Measurements on Fe2TiO5 (Cmcm) find a formation enthalpy of -1753.5 kJ/mol (pseudobrookite, 298 K). At the r²SCAN+U level, pseudobrookite ferric titanate shows a formation energy from the elements of -2.27 eV atom⁻¹.
According to rev-vdW-DF2, LaSbTe3 (Pnma) has a formation energy from the elements of -0.83 eV atom⁻¹.
Experimentally, Ca3Sb2 (phase not stated) has a formation enthalpy of -174 kcal/mol (298 K). At the HSE06 level, calcium antimonide (P312) shows a formation energy from the elements of -1.11 eV atom⁻¹.
At the r²SCAN level, hafnium disilicide (Fddd) shows a formation energy from the elements of -0.48 eV atom⁻¹.
According to r²SCAN, AlBr$_3$Cl$_2$SeTeY$_2$ (C2) has a formation energy from the elements of -1.90 eV atom⁻¹.
According to r²SCAN, TmMn6GaGe5 (Cmm2) has a formation energy from the elements of -0.28 eV atom⁻¹.
According to r²SCAN, OSi$_3$Y (P$\bar{3}$m1) has a formation energy from the elements of -1.41 eV atom⁻¹.
At the r²SCAN+rVV10 level, Hf2BTe (P63/mmc) shows a formation energy from the elements of -0.89 eV atom⁻¹.
At the r²SCAN+rVV10 level, antimony phosphide (Pnma) shows a formation energy from the elements of 0.08 eV atom⁻¹.
At the r²SCAN+rVV10 level, RuMo2Te4 (P-1) shows a formation energy from the elements of -0.36 eV atom⁻¹.
According to r²SCAN, B$_4$CoSc (Pbam) has a formation energy from the elements of -0.65 eV atom⁻¹.
According to r²SCAN, LuNiSi (Pnma) has a formation energy from the elements of -0.87 eV atom⁻¹.